First-principles data

Compound, Space group, Method, Remark, ΔH_f [eV atom⁻¹]
U3FePt2Ga3, P-6, r²SCAN, doubtful, -0.64
NiCuF6, R-3, r²SCAN, doubtful, -1.79
BaSr3V2O8, Amm2, vdW-DF, doubtful: it includes the strain energy of another functional's geometry, -3.05
Mn2Co3Ge, Cmmm, vdW-DF2, doubtful: it includes the strain energy of another functional's geometry, 0.03
Sc2Ga3AlN6, C2/m, mBEEF, doubtful: it includes the strain energy of another functional's geometry, -0.94
NbWV2S5Te3, Pm, r²SCAN+D3(BJ), -, -0.79
LaYTaNbO8, C2, r²SCAN, -, -3.53
Ti2VSn, P4/mmm, mBEEF, doubtful: it includes the strain energy of another functional's geometry, -0.27
TiP4, C2/c, PBEsol, -, -0.49
CaLaSi2, Cmcm, GAM, doubtful: it includes the strain energy of another functional's geometry, -0.33
Sr3Ni3Ga4, R3m, PBEsol, -, -0.45
Sc4P3N, Pm-3m, HSE06, doubtful: it includes the strain energy of another functional's geometry, -1.51